At the r²SCAN+SOC level, ZrSiTe in P4/nmm (at the r2SCAN equilibrium geometry) (remark: without dispersion, so weakly bound layers or chains may lie too far apart) shows a mean Fermi velocity vF of 7.08 ×10⁵ m/s.